Mn₂GaCrS₄ (P3̄m1) by HSE06 => calculated E_gap 1.6 eV
PaCu2Si2 (I4/mmm), compare: elements by RPBE => bandgap computed using the RPBE functional 0.00 eV
Ni₈Zn₃GeSi₁₂ (Imm2) by r²SCAN => crystal density 5.61 g cm⁻³, E_hull (compound itself excluded from the hull) 20 meV atom⁻¹, atomisation energy per atom 4.57 eV/atom, total DOS at the Fermi energy 0.23 per eV per atom
Ni₂GeSi (P2₁/m) by RPBE => RPBE adsorption energy of C 3.11 eV
Ag₇Nb₈O₂₄ (R3), neutral vacancy on the O sublattice, under oxygen-rich conditions by r²SCAN => formation energy 1.1 eV
Fe₃Co₈Ni₁₂B₆ (Fm3̄m) by r²SCAN => heat of formation -0.2 eV/atom
RbBa₃BiZn₂Ge₃O₁₄ (P2₁) by r²SCAN => atomic volume 17 Å^3/atom
Ag₈Al₇TcF₃₂ (P1̄) by r²SCAN => heat of formation -2.8 eV/atom
Mg₂VB₅ (111) surface (Cmcm) by r²SCAN => surface energy σ 2.0 J m-2
TaMoSe2S2 (P2/c), (100) surface by r²SCAN => E_vac − E_F 5.6 eV
Li2Si4O9 (P-1) by r²SCAN => compression modulus 55 GPa
CeYN₂ (R3̄m) by r²SCAN => compression modulus 145 GPa
GaAl₂Se₂S₂ (P3̄m1) by r2SCAN+rVV10 => heat of formation -1.0 eV/atom
IrGe₂ (I4₁/acd) by r²SCAN => net magnetization 0.0 μB/atom
cesium sulfide (112̄0) surface (P6₃/mmc), atoms: as cut by r2SCAN+rVV10 => semilocal ionisation potential IP = E_vac − E_V 3.89 eV, E_vac − E_CBM (semilocal DFT) 1.53 eV
Cu₂Ge₂Se₃ (I2₁3) by r2SCAN+rVV10 => net magnetization 0.0 μB/atom
MgIn₂Se₂S₂ (Imma) by DD-r2SCANH with spin-orbit coupling => calculated E_gap 1.7 eV
Ba8Ga4HfTiTe2O24 (C2/m) by r²SCAN => calculated E_gap 1.8 eV
Li₂MgHfZrN₄ (P2/c), neutral vacancy on the N sublattice by r²SCAN => net moment change per monovacancy (ΔM_vac) 0.00 μB
Sr3MoO6 (R-3) by HSE06 => calculated minimum vertical gap between the valence and conduction bands 3.92 eV, calculated SOC-corrected band gap 3.91 eV
GaAl₃O₆ (R3̄) by r²SCAN => net magnetization 0.0 μB/atom
Ni2SiAs (P21/c) by r²SCAN => crystal density 6.96 g cm⁻³, E_hull (compound itself excluded from the hull) 86 meV atom⁻¹, atomisation energy per atom 4.55 eV/atom, total DOS at the Fermi energy 0.40 per eV per atom
Ti₄C₃N (Pm3̄m) by r²SCAN => crystal density 5.04 g cm⁻³, E_hull (compound itself excluded from the hull) -2 meV atom⁻¹, atomisation energy per atom 7.05 eV/atom, total DOS at the Fermi energy 0.21 per eV per atom
Y₄Se₅ (I4/m) by r²SCAN => shear modulus 40 GPa, Young modulus 100 GPa
Mg2Pt2Ru3IrO16 (Imm2) by r²SCAN => compression modulus 222 GPa
Hg₂(S₃)(SO₄) (P2₁/m) by r2SCAN+rVV10 => calculated minimum vertical gap between the valence and conduction bands 1.20 eV
Cd₅SeS₄ (R3m) by HSE06+D3 => net magnetization 0.0 μB/atom
CsTlP₂S₆ (Pmmn) by r²SCAN => crystal density 3.45 g cm⁻³, E_hull (compound itself excluded from the hull) 2 meV atom⁻¹, atomisation energy per atom 3.34 eV/atom
Sr11GdBi11Cu12MgS36 (Pm) by r²SCAN (remark: the magnetic order is undecided) => max. atomic moment 6.99 μB, magnetic polarization J 0.05 T, E(lowest non-FM order) − E(FM) 0.0 meV per magnetic atom
Sr₂Cu(AsO₄)₂ (C2/m) by PBEsol => atomic volume 15 Å^3/atom
K2ZnH2Te (Pmmn) by an optimally tuned hybrid (PBE-based, with a spin-orbit correction) => calculated E_g^dir − E_g (optimally tuned hybrid) 0.04 eV
La₄Y₈Ni₈Cu₄Si₂₀SeS₃ (Pmm2) by r²SCAN => crystal density 5.47 g cm⁻³, E_hull (compound itself excluded from the hull) 38 meV atom⁻¹, atomisation energy per atom 5.28 eV/atom, total DOS at the Fermi energy 0.23 per eV per atom